Calculated properties

thulium sesquitelluride (Tm2Te3) (space group Fddd) was studied in r2SCAN meta-GGA, where its mass per unit volume equals 7.07 g/cm³ and its energy relative to the most stable decomposition products equals -85 meV/atom. Within r2SCAN meta-GGA, ScHfN2 (space group P6_3/mmc) is found to have a formation energy per atom of -2.1 eV per atom. Within r2SCAN meta-GGA, Ca2Pt2Cu (space group Immm) is found to have a mass per unit volume of 8.74 g/cm³, an energy relative to the most stable decomposition products of -21 meV/atom, a cohesive energy of the solid of 4.71 eV per atom and a DOS at EF of 0.33 per eV per atom. Within r2SCAN+rVV10, the (11-1) surface of BiTeS3 (space group P21/m) is found to have a surface energy σ of 0.0 J/m². Within r2SCAN meta-GGA, Zn2TiON2 (space group P6_3mc) is found to have a total magnetic moment per atom of 0.0 μB/atom. Ti2InC MAX phase was studied in r2SCAN meta-GGA, where its formation energy per atom equals -0.8 eV per atom. Within r2SCAN meta-GGA, a (100)-oriented surface of Tb6ScS8 (space group Fm-3m) is found to have a surface energy σ of 0.7 J/m². Within r2SCAN meta-GGA, a (001)-oriented surface of Cd2TeO5 (space group C2/c) is found to have a surface energy σ of 1.0 J/m². Within r2SCAN meta-GGA, Ni6GaAs (space group Fm-3m) (remark: the magnetic order is undecided) is found to have a total magnetic moment per atom of 0.1 μB/atom. Within Meep, on r2SCAN, Ba2AgGa7 (space group P-4m2) is found to have an extinction ratio of the wire-grid polariser at a wavelength of 365 nm of 29.1 dB and a wire-grid polarizer transmittance at 365 nm of 70 %. Within r2SCAN+rVV10, Sc2AsTe (space group R-3m) is found to have a ratio of the second-largest to the largest principal plasma energy of 1, a solar-weighted absorptance of a planar surface of 61 %, a daylight transmittance at a film thickness of 10 nm of 46 %, a plasmonic figure of merit −ε′/ε″ at 1064 nm of 0.00, a R(1064 nm) of 30 % and a reflectance contrast between polarisations at 1064 nm of 18 points. SiAs2 (space group Pnma) was studied in r2SCAN+D4 with independent particles and HSE06's gap, where its spread in the absorption edge across light polarizations equals 0.43 eV, its maximum theoretical power conversion efficiency (PCE) of a solar absorber layer 500 nm thick equals 20.8 %, its ε∞ (IPA) equals 10.06 and its α(589 nm) equals 1.76 per μm. Fe2Co3Si (space group Cmmm) was studied in r2SCAN meta-GGA, where its ratio of the second-largest to the largest principal plasma energy equals 0.99, its solar-weighted absorptance of a planar surface equals 43 %, its daylight transmittance at a film thickness of 10 nm equals 22 %, its plasmonic figure of merit −ε′/ε″ at 633 nm equals 0.00, its R(633 nm) equals 52 % and its reflectance contrast between polarisations at 633 nm equals 4 points. Within r2SCAN+rVV10, Zn2BeO3 (space group Cmc2_1) is found to have a mass per unit volume of 5.33 g/cm³, an energy relative to the most stable decomposition products of 17 meV/atom and a cohesive energy of the solid of 4.73 eV per atom. D023 hafnium trialuminide was studied in G₀W₀@r2SCAN, where its hot-electron lifetime at 2 eV (G0W0) equals 12.6 fs, its single-shot GW inelastic MFP of excited electrons at 2 eV equals 6.6 nm, its single-shot GW inelastic MFP of excited electrons at 5 eV equals 1.1 nm, its hot-hole lifetime at 2 eV (G0W0) equals 11.4 fs and its inelastic mean free path (IMFP) of 2 eV holes from G₀W₀ equals 6.3 nm. Within G₀W₀@r2SCAN (with r2SCAN's spin-orbit coupling added), bismuth metasilicate (Bi2SiO5) (space group Cmc2_1) is found to have a calculated G0W0+SOC direct band gap of 4.22 eV and a calculated ΔEg (direct minus fundamental, SOC-corrected G0W0) of 0.05 eV. HfS2Cl2 (space group C2/m) was studied in r2SCAN+D4, where its V/N equals 23 Å^3/atom. PbSbO2Cl (space group Cmcm) was studied in r2SCAN+rVV10, where its highest principal lattice thermal conductivity (LTC) at 300 K from an r2SCAN phonon BTE calculation equals 3.55 W/mK. Within r2SCAN meta-GGA, CaMnO2 (space group R-3m) is found to have a total magnetic moment per atom of 0.0 μB/atom. Ba2Ag2Se3 (space group C2/m) was studied in r2SCAN+rVV10, where its formation energy per atom equals -1.4 eV per atom. LiPd6Te (space group Fm-3m) was studied in r2SCAN meta-GGA, where its compression modulus equals 141 GPa. Cu2Ga2SeS3 (space group C2) was studied in Boltzmann equation in r2SCAN, where its off-diagonal share of the lattice thermal conductivity at 300 K from r2SCAN Boltzmann transport equals 1.37 %, its ratio of maximum to minimum directional lattice thermal conductivity at 300 K from the Boltzmann transport equation with the r2SCAN functional equals 1.22, its lattice thermal conductivity along the least conductive direction at 300 K (BTE, r2SCAN) equals 8.29 W/mK, its mean phonon Γ/ω (r2SCAN, 300 K) equals 2.5 % and its directionally averaged lattice contribution to the thermal conductivity at 300 K (DFT, r2SCAN) equals 9.31 W/mK. Within r2SCAN meta-GGA, ScNb3C4 (space group C2/m) is found to have a compression modulus of 276 GPa. Within r2SCAN meta-GGA, a (11-20)-oriented surface of Nb2Co3Ga (space group P6_3/mmc) is found to have a work function of 4.2 eV.